Calculated properties

[vdW-DF3-opt1] rhombohedral ScInSe2 [No. 160], antimony dopant on a selenium site (site 1 of 2), 1 of 26 replaced (remark: doubtful: it includes the strain energy of another functional's geometry): substitution energy = 2.29 eV
[vdW-DF] orthorhombic SrRuO3 (SRO) [No. 20], potassium dopant on a strontium site (10-fold site), 1 of 8 replaced (remark: doubtful: it includes the strain energy of another functional's geometry): substitution energy = 3.00 eV
[r2SCAN+SOC] orthorhombic Ir2Si [No. 62], bismuth dopant on an iridium site (site 1 of 2), 1 of 16 replaced (remark: doubtful: it includes the strain energy of another functional's geometry): substitution energy = 4.08 eV
[SevenNet-l3i5 (machine-learned potential)] orthorhombic Co2NiCuAl4 [No. 25], ruthenium dopant on a cobalt site (site 1 of 2), 1 of 8 replaced: substitution energy = -0.26 eV
[rMS-RPBEl] orthorhombic magnesium germanium nitride [No. 33], phosphorus dopant on a nitrogen site (site 2 of 2), 1 of 16 replaced: substitution energy = 1.66 eV
[PET-OMat-S (machine-learned potential)] tetragonal SnS2 (tin disulfide) [No. 141], iron dopant on a tin site, 1 of 8 replaced: substitution energy = 0.42 eV
[PBEsol] A15 V3Co, arsenic dopant on a vanadium site, 1 of 24 replaced: substitution energy = -0.31 eV
[PBEsol] orthorhombic La2MnRh3Sb4 [No. 21], palladium dopant on a rhodium site (5-fold site), 1 of 9 replaced: substitution energy = 0.02 eV
[HSE06] tetragonal MgPt2Ga [No. 123], nickel dopant on a platinum site, 1 of 16 replaced: substitution energy = 1.12 eV
[PET-OMat-S (machine-learned potential)] tetragonal CsRbNa2Se2 [No. 99], strontium dopant on a sodium site, 1 of 8 replaced: substitution energy = -0.08 eV
[r2SCAN+SOC] cubic Li3Tl [No. 225], cadmium dopant on a thallium site, 1 of 8 replaced (remark: doubtful: it includes the strain energy of another functional's geometry): substitution energy = 0.40 eV
[PBEsol] cubic Ti6IrBi [No. 200], copper dopant on an iridium site, 1 of 4 replaced: substitution energy = 1.87 eV
[r2SCAN] tetragonal Au3SnSb2 [No. 139], bismuth dopant on a tin site, 1 of 5 replaced: substitution energy = 0.21 eV
[OFR2] orthorhombic Ti3Si [No. 63], arsenic dopant on a silicon site, 1 of 8 replaced (remark: doubtful: it includes the strain energy of another functional's geometry): substitution energy = -0.48 eV
[PBEsol] YTaN2 [R-3m], O substituting for N, 1 in 14: substitution energy = -1.45 eV
[SevenNet-0 (machine-learned potential)] orthorhombic Ti2TaNbC4 [No. 47], boron dopant on a carbon site (next to 2 Ta and 4 Ti), 1 of 16 replaced: substitution energy = 0.47 eV
[r2SCAN] orthorhombic ScCuHfSe4 [No. 74], silver dopant on a copper site, 1 of 4 replaced: substitution energy = 0.17 eV
[MACE-MPA-0 (machine-learned potential)] trigonal TaSn4S6Se4 [No. 156], antimony dopant on a tin site (site 2 of 4), 1 of 12 replaced (remark: doubtful: it includes the strain energy of another functional's geometry): substitution energy = 0.85 eV
[PBEsol] orthorhombic lanthanum gallate [No. 62], calcium dopant on a lanthanum site, 1 of 8 replaced: substitution energy = 3.63 eV
[PBEsol] rhombohedral La2AsTe [No. 160], bromine dopant on a tellurium site, 1 of 13 replaced: substitution energy = -0.24 eV
[PET-MAD-S 1.6 (machine-learned potential)] tetragonal ordered Si0.5Ge0.5 [No. 115], antimony dopant on a germanium site (next to 4 Si), 1 of 32 replaced: substitution energy = 0.69 eV
[PBEsol] Cs4Re6Se13 [C2/c], W substituting for Re (site 2 of 3), 1 in 12: substitution energy = 0.12 eV
[r2SCAN+rVV10+SOC] monoclinic Nb4W2C5 [No. 5], selenium dopant on a carbon site (site 4 of 5), 1 of 15 replaced (remark: doubtful: it includes the strain energy of another functional's geometry): substitution energy = 2.93 eV
[PET-MAD-S 1.6 (machine-learned potential)] trigonal ZrNbAlC [No. 164], germanium dopant on an aluminum site, 1 of 8 replaced: substitution energy = -0.41 eV
[r2SCAN] tetragonal Li2SrSnSe4 [No. 121], cadmium dopant on a lithium site, 1 of 8 replaced: substitution energy = 2.63 eV
[PBEsol] monoclinic Ti3Rh2Pt2 [No. 12], iron dopant on a platinum site, 1 of 8 replaced: substitution energy = 1.54 eV
[r2SCAN+rVV10] stannite Cu2HgGeS4, palladium dopant on a mercury site, 1 of 4 replaced: substitution energy = 0.34 eV
[r2SCAN] rhombohedral Li5Tl2 [No. 166], silver dopant on a thallium site, 1 of 8 replaced: substitution energy = 0.54 eV
[r2SCAN+D4] orthorhombic Cd2OS [No. 62], copper dopant on a cadmium site (4-fold site), 1 of 16 replaced: substitution energy = 1.57 eV
[PET-MAD-S 1.6 (machine-learned potential)] YGaAl2 [P4/mmm], Tl substituting for Al, 1 in 16: substitution energy = 0.42 eV
[HSE06] tetragonal MgIn9Ga2 [No. 123], thallium dopant on a gallium site, 1 of 4 replaced (remark: doubtful: it includes the strain energy of another functional's geometry): substitution energy = -0.03 eV
[PBEsol] monoclinic CdZn2Se3 [No. 9], phosphorus dopant on a selenium site (site 3 of 3), 1 of 18 replaced: substitution energy = 1.97 eV